Q: What does r²SCAN+rVV10 give for an isolated slab with 8 metal-atom layers built from bulk antipolar Pbca ZrO₂ in the (210) orientation (planes indexed using lattice constants 10.1, 5.3, 5.1 Å, after adsorption of 6 H₂O on each face of the 74 Å² cell) (remark: not checked against measurements)?
A: The tensile (+) or compressive (−) surface stress along the cell's 5.08 Å axis is -0.18 N/m, the surface stress perpendicular to the 5.08 Å cell edge (tensile positive) is 0.16 N/m and the absolute in-plane shear surface stress parallel to the 5.08 Å cell edge is 0.00 N/m.